Computed values

We ran r²SCAN+rVV10 on one Pd adatom on the clean monoclinic HfO2(-111) surface and found that its d_min(adatom–O) at the saddle point of the lowest-energy hopping path is 2.05 Å, its transition-state height above the clean surface's topmost atom, for the lowest-barrier hop is 1.39 Å, its q_Bader at the saddle point of the easiest hop is 0.02 e and its unsigned Hirshfeld spin moment of the adatom in the transition state for the easiest hop is 0.00 μ_B.
We ran r²SCAN+rVV10 on a single Nb atom adsorbed on TiN(111) with a complete O overlayer at the bulk-continuation N sites (remark: an idealized termination) and found that its nearest O neighbor distance at the minimum-energy binding site is 2.00 Å, its vertical adatom height in the most favourable adsorption site, referenced to the clean surface's outermost atom is 1.01 Å, its Bader charge q in the most favorable site is 1.42 e and its size of the adatom's Hirshfeld spin moment at its lowest-energy binding site is 0.00 μ_B.